Calculated properties

1. H–Si(110) (every top-layer Si singly H-terminated), reaction Si-H* + SiHCl3 → Si-SiHCl2* + HCl, cell footprint 1.25 nm²: r2SCAN+rVV10 (remark: this method missed its lab check on barriers) activation energy from the adsorbed state 2.50 eV, saddle-point energy relative to the isolated reactants 2.21 eV
2. SiO2 (P3121), alpha-quartz lattice, isotropic in-plane tensile strain on (11-20), stress-free in the perpendicular direction: PBEsol mean in-plane true stress σ∥ (biaxial ε = 14%) 22.6 GPa, mean in-plane true stress σ∥ (biaxial ε = 16%) 26.1 GPa, mean in-plane true stress σ∥ (biaxial ε = 18%) 29.5 GPa, mean in-plane true stress σ∥ (biaxial ε = 20%) 32.7 GPa, mean in-plane true stress σ∥ (biaxial ε = 22%) 35.6 GPa, mean in-plane true stress σ∥ (biaxial ε = 24%) 38.2 GPa
3. ordered In0.125Al0.875N (Cm), Ni_In defect, ordered alloy: r2SCAN with HSE06 band edges (remark: such peaks were too low in GaN; this method missed its lab check on levels) peak emission energy Eem for hole capture at charge -1 (if radiative) 2.19 eV
4. the gas-phase silylation WF6 + SiH2Cl2 → W(SiHCl2)F5 + HF: transition-state theory with Eckart tunneling on ωB97M-V//ωB97X-D3(BJ) (remark: not checked against measurements) log₁₀ of the rate coefficient in cm³ molecule⁻¹ s⁻¹ at 100 °C in the high-pressure limit -44.0, log₁₀ of the rate coefficient in cm³ molecule⁻¹ s⁻¹ at 200 °C in the high-pressure limit -37.8, log₁₀ of the rate coefficient in cm³ molecule⁻¹ s⁻¹ at 300 °C in the high-pressure limit -33.6, log₁₀ of the rate coefficient in cm³ molecule⁻¹ s⁻¹ at 400 °C in the high-pressure limit -30.7
5. orthorhombic Ta3N5, Br_N defect, 8f position, 3-fold Ta coordination at mean distance 2.01 Å, μi set to the elemental phases: HSE06 (remark: not checked against measurements) defect formation energy at mid-gap 0.84 eV, defect charge state q (EF at midgap) 2 e, E_form at the VBM (q = +2) -1.43 eV
6. 3C-SiC (F-43m) with Ga on 1.56% of the Si sites (7.6×10²⁰ cm⁻³), periodic array of neutral dopants, at the undoped r2SCAN lattice, no spin-orbit coupling: TASK on r2SCAN geometries (remark: not checked against measurements) E_VBM − EF 0.095 eV, height of the conduction-band minimum (CBM) above the Fermi energy 2.034 eV
7. t-ZrO2:Er (P42/nmc) with 6.25% Er on the cation sublattice and 1.56% charge-compensating V_O on the O sublattice, epitaxially strained to the (001) plane of the polar phase at 0% biaxial strain, in its own lowest-energy orientation, single Zr30Er2O63 SQS: r2SCAN+rVV10 (remark: not checked against measurements) smallest pseudocubic lattice constant 5.075 Å, pseudocubic lattice parameter bpc, with apc ≤ bpc ≤ cpc 5.091 Å, length of the longest pseudocubic cell edge 5.279 Å
8. W2N (I41/amd), randomly placed Cl atoms on N sites, 6.2 per 100 lattice sites, or 19% of the N sites: r2SCAN on PBEsol geometries (remark: the lattice partly rebuilt itself on relaxing; a cell changed shape, which a film might not allow; not fully relaxed) approximate W share of the projected DOS at the Fermi level 94 %, approximate N share of the projected DOS at the Fermi level 5 %, approximate Cl share of the projected DOS at the Fermi level 1 %
9. Ta-site Ti in amorphous Ta50N32O18, average over sites: r2SCAN (remark: a learned potential made the glass) Bader partial charge of titanium 1.51 e, Bader volume of Ti 9.4 Å^3, Ti magnetic moment 0.0 μ_B, minimum interatomic distance to Ti 2.01 Å
10. Al3Hf (I4/mmm), Hf_i defect, D0_22 phase, one Al displaced off-site: RPBE + dilute-defect thermodynamics (remark: not checked against measurements; may not be converged with the cell's size) effective E_f of the defect in stoichiometric material at low T 2.00 eV
11. polar o-phase of HfO2 (Pca2_1) with Sn substituting 6.25% of the cations and 1.56% of the O sites left vacant without charge compensation, zero stress, single Hf30Sn2O63 SQS, homogeneous polarization switching via the tetragonal phase: r2SCAN+rVV10 (remark: this method missed its lab check; the tetragonal structure is distorted; real films switch at far lower fields) Ec,int from the path's maximum slope, forward direction 16.3 MV/cm, homogeneous-switching coercive field from the path's steepest slope, backward 12.1 MV/cm
12. non-crystalline In–Ga–Zn oxide with [In]:[Ga]:[Zn] = 1:2:1, Zn atom (neighbours O at 1.93, 1.94, 1.95 and 2.03 Å; nearest metal Ga at 3.10 Å), quenched structure 3, no defects: HSE06 ΔSCF on r2SCAN geometries (remark: not checked against measurements; a learned potential made the glass) ΔBE(Zn 2p) relative to the Zn mean in the defect-free film -0.43 eV